DFT results

The (100) surface of Y4SiSe3 (I4/mmm) (5.7 Å film) was studied in HSE06, where its calculated band-gap energy equals 0.00 eV.
Within r²SCAN, K2LiAgSe2 (P-4m2, No. 115) is found to have a calculated band-gap energy of 1.67 eV.
Zr3N2(11-20) (R3m, No. 160) (9.6 Å film) was studied in LDA, where its calculated band-gap energy equals 0.00 eV.
Within HSE06, Fe3Al4(100) (I4/mmm, No. 139) (5.9 Å film) is found to have a calculated band-gap energy of 0.00 eV.